First-principles data

[PBE0-D3(BJ)] gas-phase reaction W(NtBu)2(NMe2)2 + NH3 → W(NtBu)2(NH2)(NMe2) + HNMe2 (remark: not checked against measurements; the barrier from the reactants' complex may be much higher): one-step enthalpic barrier at 298 K, measured from the isolated reactants = 41.8 kJ/mol, activation entropy ΔS‡ at 298 K and 1 bar, elementary step, referenced to the isolated reactants = -169 J/(mol K)
[optB88-vdW//rev-vdW-DF2] CH₄(ads) → CH₃(ads) + H(ads) on the W(110) surface (remark: not checked against measurements): ΔE_rxn (species adsorbed separately) = -0.69 eV
[rev-vdW-DF2] antiparallel bilayer ZrSe₂ sliding from AbC AcB to AbC BaC stacking, εxx = εyy = -4%, atomic planes listed from the bottom, A/B/C for anions and a/b/c for cations (remark: not checked against measurements; rough, as the gap is nearly or fully closed): change in the electrostatic potential step (top vacuum minus bottom vacuum) = -44.9 mV, out-of-plane 2D switchable polarisation (magnitude of ΔPz/2) = 0.199 pC/m
[B2GP-PLYP-D3(BJ)//ωB97X-D3(BJ)] gas-phase dissociative electron attachment e⁻ + TaMeCl4 → TaMeCl3 + Cl⁻ (remark: not checked against measurements): thermodynamic threshold energy at 0 K = 0.43 eV
[RPBE//r2SCAN+rVV10] clean Si(001)-(2×1) apart from the reaction site, reaction In(CH3)2* → InCH3* + CH3* (decomposition of an adsorbed fragment; the group's CH3 moves to a surface Si atom that is three or more bonds from its site, and its In atom bonds to a surface Si atom that is two bonds from its site) at the two atoms of one dimer (Si-In(CH3)2 and Si-CH3), cell cross-section 2.36 nm² parallel to the surface (remark: not checked against measurements; the surface rearranged as it relaxed): reaction energy to the product at the most stable site found = -1.63 eV
[B3LYP-D4/C-PCM] third transition state in the aqueous oxidation of the Ge-Si bond of Ge(SiH3)(OH)2-SiH3 (a cluster model of SiGe) by HO2⁻, no further explicit waters, etchant at 1 mol/L, multistep oxidation; at this point: Ge-O forms and O-O breaks: length of the Ge–Si bond to the leaving group = 4.894 Å, magnitude of the unstable-mode frequency = 285 cm⁻¹, forming Ge–O bond distance = 2.777 Å, angle θ between the incipient bond and the bond to the leaving group (LG) = 22 °
[ωB97M-V/SMD//B3LYP-D4] the aqueous cleavage of the B-O bond of B(OH)2-OSi(OH)3 (a cluster model of borosilicate glass) by H3PO4, 3 further explicit waters, etchant at 1 mol/L, associative path (remark: this method missed its lab check): Gibbs free energy barrier at 25 °C (largest rise from the reactants or any preceding minimum) = 51.5 kJ/mol, log10 k (Eyring, per bond, k in s⁻¹, 25 °C, 1 M etchant) = 3.8, common logarithm of the per-bond second-order rate constant k2 in L mol⁻¹ s⁻¹ (Eyring theory, 25 °C, infinite dilution) = 3.8
[LAK + Landauer transport] O at the asymmetric 52.2° grain boundary (3 -4 0)/(2 -11 10) (Σ75) in fcc Cu, lowest arrangement found, 2.09 solute atoms per nm² (remark: the same calculation in r2SCAN missed its lab check on pure metals' clean boundaries; the solute changed the boundary's structure): additional specific resistance due to the solute = 0.195 fΩ m², RA = 0.397 fΩ m², mean reflection coefficient for electrons = 31.6 %, G/A (Landauer) = 0.7974 ×10¹⁵ S/m²
[r2SCAN ΔSCF on r2SCAN+rVV10 geometries] bare Ru(0001), C atom (in C12H13Ru; bonded to H, 2 C and Ru; C-C 1.42 to 1.46 Å, C-Ru 2.39 Å; one of 6 alike) of reacted (benzene)(1,3-cyclohexadiene)ruthenium (split into C12H13Ru (on Ru) and H (on Ru)), coverage 0.99 per nm² (remark: its lab check passed, but had no case like this; other products may be lower): C 1s BE (vs. EF, one-point calibration to experiment) = 284.20 eV
[r2SCAN meta-GGA] amorphous InGaZnO4 (cooled at 270 K/ps), O atom (bonded to 1 In, 2 Ga and 1 Zn; 3.56 Å from the defect) at an O vacancy holding two H (charge +2; as one H on metal and a hydroxyl; the missing O was bonded to 1 In, 1 Ga and 2 Zn; nearest metals Ga at 1.8 Å, In at 2.1 Å, Zn at 2.4 Å, Zn at 2.5 Å and In at 3.5 Å) (remark: such values missed their lab check; a learned potential made the glass): ¹⁷O quadrupolar coupling constant C_Q = 4.63 MHz, EFG asymmetry parameter η = 0.34
[LAK + Boltzmann transport with a constant mean free path] SrAlGe (P6̄m2), r2SCAN-relaxed structure (remark: not checked against measurements; the lattice has imaginary phonons at 295 K in one or more functionals): three-axis average of the transverse orbital MR at a field-mean free path product of 100 T nm = 0.47 %, three-axis average of the transverse orbital MR at a field-mean free path product of 1000 T nm = 23 %, orbital LMR at B × MFP = 100 T nm (mean of three axes) = 0.23 %, orbital LMR at B × MFP = 1000 T nm (mean of three axes) = 12 %
[PBEsol ΔSCF on r2SCAN+rVV10 geometries] clean RuAl(110), Ru atom (bonded to 10 C) of intact adsorbed RuCp2, surface coverage 1.00 nm⁻² (remark: its lab check passed, but had no case like this; its calibration, in a metal, may not carry over; at best metastable, as a reacted form is lower; a charge-transfer final state, so the main line may lie higher; less sure for a transition metal in a compound): Ru 3d5/2 BE (vs. EF, one-point calibration to experiment) = 280.34 eV
[harmonic transition-state theory on RPBE//rev-vdW-DF2] elementary step MoO₂Br₂* + Al* → MoO₂Br* + AlBr* on Mo(321) (remark: the barrier may be too low, as DFT didn't follow the whole path): base-10 logarithm of the per-site forward rate constant in s⁻¹ at 200 °C and unit coverages = 6.8, base-10 logarithm of the per-site forward rate constant in s⁻¹ at 300 °C and unit coverages = 7.9, base-10 logarithm of the per-site forward rate constant in s⁻¹ at 400 °C and unit coverages = 8.6, 300 °C reverse rate constant per site at unit coverages, log10(k/s⁻¹) = 5.7
[LAK on r2SCAN geometries] amorphous phase of In-Ga-Zn-O with 4:2:3 cation stoichiometry, Zn atom (bonded to 4 O; 1.82 Å from the defect) at an O vacancy (charge 0; the missing O was bonded to 3 In and 1 Zn; nearest metals In at 1.8 Å, Zn at 1.8 Å, In at 2.5 Å, In at 3.1 Å and Zn at 3.6 Å) (remark: such values missed their lab check; a learned potential made the glass): zinc-67 quadrupolar coupling C_Q = 15.8 MHz
[PBEsol ΔSCF on r2SCAN geometries] α-Al₂O₃ (R3̄c), complex formed by a carbon-on-oxygen substitution and a carbon-on-oxygen substitution, charge +2, atom: C with 1 C at 1.25 Å and 2 Al at 2.06 to 2.19 Å, part of the defect (remark: such values missed their lab check; less sure, as charge may have moved towards the hole): C 1s core-level shift with respect to C_Al in the +1 charge state = -5.20 eV
[r2SCAN meta-GGA] an O vacancy near the interface of amorphous HfO2 on amorphous Al2O3, 0.1 Å into the amorphous Al2O3 from interface 1, total charge +2, reaction: H in the O vacancy + H on a nearby anion → the vacancy + H2 (remark: one path at one site in one model; not checked against measurements): reaction energy = -0.39 eV